DFT results

[optB88-vdW//r2SCAN+rVV10] methylated a-SiO₂ (SiOCH model) with 2.8 Si-CH₃ and 1.4 OH per nm², BCl3 adsorbed, in-plane cell area 1.45 nm² (remark: not checked against measurements; one patch of a glass that a learned potential made; the slab may have a lower form): E_ads of the molecule (negative = bound) = -0.46 eV
[HSE06-D3(BJ)//r2SCAN+rVV10] amorphous HfO₂ surface bearing 6.7 OH groups per nm², (cyclopentadienyl)tris(dimethylamido)hafnium adsorbed on a full inhibitor layer of aniline (bound by aniline + OH* → C6H6N* + H2O; 4.2 per nm²), in-plane cell area 1.19 nm² (remark: not checked against measurements; one patch of a glass that a learned potential made): E_ads of the molecule (negative = bound) = -0.79 eV
[rev-vdW-DF2//r2SCAN+rVV10] clean Ru(0001), RuO4 adsorbed on a full inhibitor layer of 2,2,6,6-tetramethyl-3,5-heptanedione (enol) (bound by Hthd → C11H19O2* + ½ H2; 1.9 per nm²), less one molecule per cell,, in-plane cell area 1.57 nm² (remark: not checked against measurements; the adsorbed precursor has a lower state, perhaps behind a barrier): E_ads of the molecule (negative = bound) = -4.32 eV
[ωB97M-V//r2SCAN+rVV10] amorphous Al₂O₃ surface bearing 7.2 OH groups per nm², MoO2Br2 adsorbed on a full inhibitor layer of (dimethylamino)trimethylsilane (bound by SiMe3(NMe2) + H* → SiC3H9* + C2H7N; 2.7 per nm²), less one molecule per cell,, in-plane cell area 1.11 nm² (remark: not checked against measurements; one patch of a glass that a learned potential made; the slab has a lower form): E_ads of the molecule (negative = bound) = -1.43 eV
[optB88-vdW//r2SCAN+rVV10] clean Cu(111), (cyclopentadienyl)tris(dimethylamido)hafnium adsorbed on a full inhibitor layer of trichloro(propyl)silane (bound by Si(nPr)Cl3 → SiC3H7Cl2* + Cl*; 2.0 per nm²), less one molecule per cell,, in-plane cell area 1.48 nm² (remark: not checked against measurements; the inhibitors move aside, over an unknown barrier): E_ads of the molecule (negative = bound) = -1.68 eV
[rev-vdW-DF2//r2SCAN+rVV10] bare W(110), HfCl4 adsorbed on a full inhibitor layer of 1-hexyne (bound by BuCCH → C6H9* + ½ H2; 5.4 per nm²), less one molecule per cell,, 1.48 nm² cell (remark: not checked against measurements): E_ads of the molecule (negative = bound) = -0.32 eV
[rev-vdW-DF2//r2SCAN+rVV10] NH₂/NH-terminated amorphous Si₃N₄ (4.3 NH₂/nm², 4.3 NH/nm²), bis(ethylcyclopentadienyl)ruthenium adsorbed on a full inhibitor layer of HCOOH (bound by HCOOH + NH2* → CHO2* + NH3; 4.3 per nm²), in-plane cell area 1.16 nm² (remark: not checked against measurements; one patch of a glass that a learned potential made; the slab has a lower form): E_ads of the molecule (negative = bound) = -0.98 eV
[optB88-vdW//r2SCAN+rVV10] clean TiN(100) surface, tricarbonyl(1,3-cyclohexadiene)ruthenium adsorbed on a full inhibitor layer of pyridine (bound by pyridine → C5H4N* + ½ H2; 4.5 per nm²), less one molecule per cell,, in-plane cell area 1.78 nm² (remark: not checked against measurements): E_ads of the molecule (negative = bound) = -0.67 eV
[rev-vdW-DF2//r2SCAN+rVV10] clean Mo(110), bis(ethylcyclopentadienyl)ruthenium adsorbed on a full inhibitor layer of trimethoxy(propyl)silane (bound by Si(nPr)(OMe)3 → SiC5H13O2* + CH2O* + ½ H2; 2.0 per nm²), in-plane cell area 1.54 nm² (remark: not checked against measurements): E_ads of the molecule (negative = bound) = -0.69 eV